DFT-PBEsol predicts that Pb substituting for In (9-fold site) in CoAuIn3 (space group P3m1) (1 in 18) has a density of states within about 0.4 eV of the Fermi level of 0.397 states/eV per atom.

DFT-PBEsol gives Mg2Sc2Pt3 (space group R-3m) a density of states within about 0.4 eV of the Fermi level of 0.475 states/eV per atom.

SG4 gives Hf substituting for Y (next to 4 Al and 4 Zn) in Y4ZnAl3 (space group P4/mmm) (12.5% Hf) a density of states within about 0.4 eV of the Fermi level of 0.510 states/eV per atom.

r2SCAN+SOC predicts that Fe-site Ni (Ni$_\text{Fe}$) in L21 Co$_2$FeGe (x_Ni = 25%) has a density of states within about 0.4 eV of the Fermi level of 0.419 states/eV per atom, a net spin moment of the cell of 21.54 μB, a largest spin moment on one atom of 3.094 μB and a largest orbital moment on one atom, in size of 0.060 μB.

r2SCAN+rVV10 predicts that TlAlGaHf (space group No. 22) has a density of states within about 0.4 eV of the Fermi level of 0.262 states/eV per atom.

r2SCAN+rVV10 gives Zr-site Hf (Hf$_\text{Zr}$) in Ti$_2$ZrN$_3$ (space group No. 164) (1/8 substitution) a density of states within about 0.4 eV of the Fermi level of 0.378 states/eV per atom.

DFT-r2SCAN gives Zr-site Cr (Cr$_\text{Zr}$) in rock-salt ZrN (x_Cr = 6.25%) a density of states within about 0.4 eV of the Fermi level of 0.344 states/eV per atom, a spin polarisation near the Fermi level of 9.55 % and a largest spin moment on one atom of 2.550 μB.

r2SCAN+D3(BJ) gives Zn$_2$BaGeSi (space group No. 107) a density of states within about 0.4 eV of the Fermi level of 0.158 states/eV per atom.

r2SCAN+SOC gives a neutral S interstitial in Zr4AsN2S (space group P-6m2) (32-atom cell) a density of states within about 0.4 eV of the Fermi level of 0.378 states/eV per atom.

GFN1-xTB (tight binding) gives Ge-site Ga (Ga$_\text{Ge}$) (site 1 of 3) in Ge$_3$Si$_3$C$_4$ (space group No. 44) (1/15 substitution) a density of states within about 0.4 eV of the Fermi level of 0.130 states/eV per atom.

HISS predicts that AlYGe (space group No. 139) has a density of states within about 0.4 eV of the Fermi level of 0.339 states/eV per atom.

DFT-HSE06 predicts that a neutral Ca-site vacancy (V$_\text{Ca}$) in Y$_3$Ca$_2$S$_6$ (space group No. 12) (33-site supercell) has a density of states within about 0.4 eV of the Fermi level of 0.148 states/eV per atom.